First-principles data

rev-vdW-DF2 run on a 4-atom Al cluster on bare Si(100), with buckled dimers (p(2×2)), lowest form found, unreacted with the surface (remark: the same calculation in r2SCAN+rVV10 missed its lab check) finished: E_b = [n E_adatom/slab − E_cluster/slab − (n − 1) E_slab]/n = 0.47 eV, energy cost of splitting off one atom as an isolated adatom = 0.43 eV, formation energy per atom relative to the bulk metal = -0.12 eV, energy required to break up into separate 2- and 2-atom clusters on the surface = 0.02 eV
HSE06 on r2SCAN+rVV10 geometries run on barium and tungsten co-doped ZrO2, antipolar orthorhombic phase (Pbca), at 3.12% and 3.12% of cation sites, respectively, stress-free, one quasi-random Zr30BaWO64 cell (remark: not checked against measurements) finished: HOMO energy relative to the polar Pca2_1 phase, anion-aligned = 0.11 eV, anion-aligned conduction band edge, with the polar Pca21 phase's conduction band edge as zero = -0.05 eV
transition-state theory on HSE06-D3(BJ)//r2SCAN+rVV10 run on ZnF2 (110), ligand transfer F* + HCOOH → HCOO* + HF, which hands HCOO to a top Zn atom (originally bonded to 5 F), 1.65 nm² cell (remark: r2SCAN+rVV10 missed its lab check on barriers; the products lie above the transition state) finished: log10 of the rate constant (s⁻¹) from the adsorbed state at 150 °C = 1.2, log10 of the rate constant (s⁻¹) from the adsorbed state at 250 °C = 3.2, log10 of the rate constant (s⁻¹) from the adsorbed state at 350 °C = 4.6
r2SCAN with HSE06 band edges run on luzonite Ga0.75Al0.25As in P-43m, chromium atom occupying a gallium lattice site, an ordered alloy, with the pure elements as reservoirs (remark: not checked against measurements) finished: midgap formation energy = 1.54 eV, lowest-formation-energy charge state at midgap = 0.00 e
DLPNO-CCSD(T)/CBS//B3LYP-D4 plus ωB97M-V/SMD solvation with no outer waters run on ligand exchange [Au(C2H3N3)(H2O)]⁺ + C2H3N3 → [Au(C2H3N3)2]⁺ + H2O in water, ligand, in any protonation state: 1,2,4-triazole (remark: the same calculation in ωB97M-V/SMD missed its lab check; the method's mean absolute error on like measurements is 9.5 log units) finished: lg K for complex formation at 25 °C = 9.3
DD-RSH-CAM run on YAG (Y3Al5O12), silver atom occupying an aluminum lattice site, on the 16a site with 6 O neighbours at a mean 1.92 Å finished: emission FWHM at room temperature for hole capture in charge state -2 = 0.77 eV
ωB97X-D3(BJ) run on saddle point for the gas-phase Pt(CH3)F5 + Al(CH3)3 → Pt(CH3)2F4 + Al(CH3)2F ligand-exchange reaction, triplet path finished: length of the Pt-F bond being cleaved = 3.99 Å, MBO of the breaking Pt–F bond = 0.00, length of the Al-C bond being cleaved = 2.55 Å, MBO of the breaking Al–C bond = 0.30, r(Pt–C) for the bond being formed = 3.14 Å, MBO of the forming Pt–C bond = 0.10
ωB97M-V/C-PCM//B3LYP-D4 run on oxidation of the Ge–Te bond in the GeTe cluster model GeH2(OH)-TeGeH3 by Br2 in aqueous solution, 3 further explicit waters, etchant at 1 mol/L, an alternative to the lowest path found, multistep oxidation (remark: this method missed its lab check; rough, as a constrained structure stands in for a saddle) finished: ΔG‡ at 25 °C (maximum rise in G from the reactants or any prior minimum) = 35.2 kJ mol⁻¹